When the P_In–P_In pair in zinc-blende InP (charge +1, spin 1/2, about C1 symmetry, nucleus: In with 4 P at 2.54 to 2.61 Å, 6.35 Å from the atom with the most spin) is calculated with PBEsol on HSE06 geometries (remark: this charge is never the stable one; the isotropic part lacks core polarization), the isotropic ¹¹⁵In hyperfine coupling a is 109 MHz and the axial ¹¹⁵In hyperfine coupling b (A∥ = a + 2b) is 5.05 MHz.
We ran DFT-HSE06 on Tc on In's site in bixbyite In2O3 [Ia-3] (charge +3, spin 1/2, on the In site with 6 O at a mean 2.19 Å, about C2 symmetry, nucleus: In with 5 O at 2.08 to 2.20 Å, 3.48 Å from the atom with the most spin, mean of 2 alike) (remark: the isotropic part lacks core polarization) and found that its isotropic ¹¹⁵In hyperfine coupling a is 23.3 MHz and its axial ¹¹⁵In hyperfine coupling b (A∥ = a + 2b) is 0.76 MHz.
We ran r²SCAN on HSE06 geometries on the In_Hf–F_O pair in monoclinic HfO2 (charge -1, spin 1/2, on the O site with 3 Hf at a mean 2.08 Å, about C1 symmetry, nucleus: In with 6 O at 2.16 to 2.41 Å and 1 F at 2.28 Å, part of the defect and with the most spin) (remark: this charge is never the stable one; the isotropic part lacks core polarization) and found that its isotropic ¹¹⁵In hyperfine coupling a is 12319 MHz and its axial ¹¹⁵In hyperfine coupling b (A∥ = a + 2b) is 11.0 MHz.
We ran DFT-HSE06 on the Mn_Ga–In_Ga pair in α-GaN (charge 0, spin 2, about Cs symmetry, nucleus: In with 4 N at 2.10 to 2.14 Å, part of the defect, 3.18 Å from the atom with the most spin) (remark: the isotropic part lacks core polarization) and found that its isotropic ¹¹⁵In hyperfine coupling a is 19.4 MHz and its axial ¹¹⁵In hyperfine coupling b (A∥ = a + 2b) is 0.60 MHz.
We ran PBEsol on HSE06 geometries on the S_O–In_Ga pair in β-Ga2O3 (charge +1, spin 1/2, on the O site with 3 Ga at a mean 1.91 Å and the Ga site with 6 O at a mean 2.00 Å, about C1 symmetry, nucleus: In with 5 O at 2.06 to 2.18 Å and 1 S at 2.53 Å, part of the defect, 2.53 Å from the atom with the most spin) (remark: this charge is never the stable one; the isotropic part lacks core polarization) and found that its isotropic ¹¹⁵In hyperfine coupling a is 85.5 MHz and its axial ¹¹⁵In hyperfine coupling b (A∥ = a + 2b) is 20.9 MHz.
When a Tc dopant on a Ga site in InGaZnO4 [P2/m, no. 10] (Ga and Zn ordered in rows, charge 0, spin 2, about Cs symmetry, nucleus: In with 6 O at 2.14 to 2.22 Å, 3.64 Å from the atom with the most spin, mean of 2 alike) is calculated with DD-PBE0 on HSE06 geometries (remark: the isotropic part lacks core polarization), the isotropic ¹¹⁵In hyperfine coupling a is 19.8 MHz and the axial ¹¹⁵In hyperfine coupling b (A∥ = a + 2b) is 1.02 MHz.